Formula; Symmetry; Method; Shear modulus G [GPa]; Young's modulus E [GPa]; observed
B1 CdO; -; r2SCAN meta-GGA; 53; 143; -
hexagonal Ge1 Hf2 Mn3; P6₃/mmc, No. 194; r2SCAN meta-GGA; 92; 210; -
cubic Fe13 Si3; Pm-3m, No. 221; r2SCAN meta-GGA; 47; 130; -
antiperovskite Fe₃PtN; -; r2SCAN meta-GGA; 73; 197; -
monoclinic Na1 O8 V4; Cm, No. 8; r2SCAN+U; 46; 120; -
tetragonal As2 Co1 La1 Ni1; P4/nmm, No. 129; r2SCAN meta-GGA; 64; 166; -
B3 MgSe; -; r2SCAN meta-GGA; 17.7; 47.5; -
Cd3BeS4; I-42m; r2SCAN+rVV10; 24; 64; -
tetragonal Ag2 Mg1 Se4 Sn1; I-42m, No. 121; r2SCAN+rVV10; 12; 33; -
monoclinic Al1 As2 Li1 O7; C2, No. 5; r2SCAN+rVV10; 52; 137; -
monoclinic Bi3 Cu1 O6; P2/m, No. 10; r2SCAN+U; 37; 97; -
BaTcO3; Pm-3m; r2SCAN meta-GGA; 104; 263; -
monoclinic C3 Cl3 N3; C2/c, No. 15; r2SCAN+D4; 6; 15; -
orthorhombic Ag4 Al7 Ca3; Immm, No. 71; r2SCAN meta-GGA; 33; 86; -
β-Al₂TiO₅; -; r2SCAN meta-GGA; 105; 268; Young's modulus 17 GPa (ceramic)
monoclinic Ge3 Pt1 Sc3; C2/m, No. 12; r2SCAN meta-GGA; 58; 149; -